Simulation summary

Calculations on a vacant O site in monoclinic ZrO2 (space group No. 14) (charge -1, spin 1/2, on the O site with 4 Zr at a mean 2.21 Å, about C1 symmetry, nucleus: Zr with 6 O at 2.11 to 2.22 Å, 3.31 Å from the atom with the most spin) with r²SCAN on HSE06 geometries (remark: not checked against measurements) yield a quadrupole coupling eQVzz/h of ⁹¹Zr of -39.9 MHz.
With DD-PBE0 on HSE06 geometries, we obtain for Ga incorporated on the Hf sublattice in Hf1 O4 Zr1 (space group No. 7) (polar orthorhombic phase, Hf and Zr in alternate (001) planes, charge -2, spin 1/2, about C1 symmetry, nucleus: Zr with 7 O at 2.01 to 2.29 Å, 3.46 Å from the atom with the most spin) (remark: this charge is never the stable one) a quadrupole coupling eQVzz/h of ⁹¹Zr of -24.2 MHz and a net spin on the atom (in its Voronoi cell) of 0.006 electrons.